Crystal	Symmetry	System	Method	Remark	Result
VZrN2	Pmmn, orthorhombic	-	GGA-PBE	-	density of states within about 0.2 eV of the Fermi energy 0.696 states/eV per atom; spin polarization ratio near the Fermi energy 40.07 %; maximum spin magnetic moment on a single atom 1.076 μB
Sn2Hf2S7Se	Cm, monoclinic	-	GGA-PBE	-	CBM effective mass 0.20 m0
WTe2	-	sheet	GGA-PBEsol	-	lattice constant a 3.488 Å; average nearest-neighbor distance ⟨dNN⟩ 2.708 Å; vertical height h between the lowest and highest atoms 3.622 Å; shortest center-to-vertex distance in the Te coordination polyhedron 2.708 Å; distance from tellurium to the furthest atom in its first coordination sphere 2.708 Å
Os3Si	Fm-3m, cubic	using the Mo3Si cell parameters	GGA-PBE	doubtful	net spin moment 0.04 μB/atom
orthorhombic perovskite HfCaO3	-	+1.5% biaxial (100) strain at constant perpendicular cell length	DFT-LDA	-	average nearest-neighbor distance ⟨dNN⟩ 2.122 Å; shortest center-to-vertex distance in the Hf coordination polyhedron 2.066 Å; distance from hafnium to the furthest atom in its first coordination sphere 2.082 Å
Ru2LaKO6	Imm2, orthorhombic	-	r²SCAN	-	ρ 6.506 g/cm^3; average nearest-neighbor distance ⟨dNN⟩ 2.080 Å; lattice constant a 5.546 Å; lattice parameter b 7.813 Å; length of lattice vector c 5.609 Å; K-site bond length averaged over the 5 nearest neighbours 2.627 Å
SnGeSi3	R3m, rhombohedral	-	MACE-MPA-0 (machine-learned potential)	-	compression modulus 73 GPa
NiK2O2	I4/mmm, tetragonal	-	LAK	-	net spin moment 0.40 μB/atom
FeLi4F7	F-43m, cubic	-	SevenNet-0 (machine-learned potential)	without LO-TO splitting	highest Γ-point phonon frequency 585 cm⁻¹
InS	-	sheet	GGA-PBEsol	-	electron affinity χ 4.49 eV
TiGeO4	F-43m, cubic	at p = 4.5 GPa	GGA-PBEsol	without LO-TO splitting	highest Γ-point phonon frequency 1101 cm⁻¹
WFe7	Im-3m, cubic	-	LDA (VWN)	-	density of states within about 0.2 eV of the Fermi energy 0.663 states/eV per atom; spin polarization ratio near the Fermi energy 2.59 %; maximum spin magnetic moment on a single atom 2.362 μB
Zr3Hf2Se10	R-3m, rhombohedral	-	MACE-MPA-0 (machine-learned potential)	without LO-TO splitting	highest Γ-point phonon frequency 225 cm⁻¹
CoMo	Pm-3m	-	EAM (force field)	doubtful: the cell is unstable against strain in DFT	polycrystalline P-wave velocity 5.544 km s⁻¹; S-wave velocity of the polycrystalline material 2.862 km s⁻¹; Debye temperature from elastic constants 398.7 K
TiSiO4	I-4	-	r²SCAN	-	theoretical bandgap energy 4.58 eV
Mo3Nb2Hf3N8	Pm, monoclinic	-	PET-OMat-S (machine-learned potential)	-	lowest zone-centre optic mode frequency (negative when imaginary) 87.33 cm⁻¹
VCdLiO4	P4322, tetragonal	-	PBE+U	-	maximum spin magnetic moment on a single atom 0.000 μB
MnSnBi	Fmmm	-0.75% biaxial strain in the (010) plane	MACE-MPA-0 (machine-learned potential)	-	total energy per atom referenced to zero strain 0.841 meV/atom; mean biaxial stress (tension positive) -0.810 GPa
Fe3C2	I4/mmm, tetragonal	+1.5% equibiaxial strain in (001)	GGA-PBE	-	lattice strain perpendicular to the (001) planes -0.794 %
Zn3MgS3Te	P3m1, trigonal	uniaxially strained by -1.5% along [11-20]	MACE-MPA-0 (machine-learned potential)	-	total energy per atom referenced to zero strain 0.968 meV/atom; uniaxial tensile stress (negative in compression) -0.896 GPa
Sn2CoMn	Fm-3m, cubic	-2.4% biaxial (111) strain at constant perpendicular cell length	WC	not the ground state	net spin moment 0.08 μB/atom
CrSe2	P-3m1, trigonal	-	rVV10	-	net spin moment 0.74 μB/atom
MoW3S6Se2	P3m1, trigonal	uniaxially strained by +3% along [11-20]	PBE+D3(BJ)	-	average transverse strain -0.525 %
Ni2PF	R-3m, rhombohedral	-	GGA-PBEsol	-	mean atomic volume 10.8 A^3/atom
PbVTiS6	-	sheet, using the TiVSnS6 cell parameters	GGA-PBEsol	-	E_vac − EF 5.81 eV
AuTh	Cmcm, orthorhombic	+1% equibiaxial strain in (001)	GGA-PBEsol	-	density of states within about 0.2 eV of the Fermi energy 1.058 states/eV per atom; ⟨vF⟩ 3.392 10⁵ m/s; total energy per atom referenced to zero strain 1.666 meV/atom; mean biaxial stress (tension positive) 1.086 GPa
Au3Li	I4/mmm, tetragonal	+2.25% biaxial (001) strain at constant perpendicular cell length	GGA-PBE	-	average nearest-neighbor distance ⟨dNN⟩ 2.898 Å; shortest center-to-vertex distance in the Au coordination polyhedron 2.898 Å; distance from gold to the furthest atom in its first coordination sphere 2.932 Å
TaPb2FeO6	Fm-3m, cubic	+2% biaxial (111) strain at constant perpendicular cell length	GGA-PBEsol	-	average nearest-neighbor distance ⟨dNN⟩ 2.170 Å; shortest center-to-vertex distance in the Pb coordination polyhedron 2.827 Å; distance from lead to the furthest atom in its first coordination sphere 2.877 Å
AlGaAs2	P3m1, trigonal	-	PET-OMat-S (machine-learned potential)	-	heat of formation -0.40 eV atom⁻¹
B6N5P	Cm	+1.2% biaxial strain in the (001) plane	GGA-PBE	-	lattice constant a 10.14 Å; lattice parameter b 2.697 Å; length of lattice vector c 6.416 Å; ρ 3.271 g/cm^3; average nearest-neighbor distance ⟨dNN⟩ 1.611 Å; shortest center-to-vertex distance in the P coordination polyhedron 1.805 Å
Fe2Mn3Ni3	P-4m2	on the lattice of Fe2Pt3Ni3	vdW-DF-cx	-	net spin moment 2.10 μB/atom
WGeSi	I4mm	+1.5% biaxial strain in the (001) plane	GGA-PBE	-	lattice strain perpendicular to the (001) planes -0.603 %